First-principles data

With rev-vdW-DF2, we obtain for CH3I adsorbed on (10-11)-oriented ε-TaN terminated by nitrogen atoms a nearest surface Ta distance from adsorbate I of 2.80 Å, an internal C-H bond length of the adsorbate of 1.09 Å and an internal C-I bond length of the adsorbate of 2.28 Å. Calculations on SiClI3 on the Si-terminated (10-12) surface of TaSi2 with rev-vdW-DF2 yield a nearest surface Ta distance from adsorbate I of 3.05 Å, a nearest surface Si distance from adsorbate I of 3.11 Å, an internal Cl-Si bond length of the adsorbate of 2.06 Å and a maximum Si-I bond length within the adsorbate of 2.56 Å.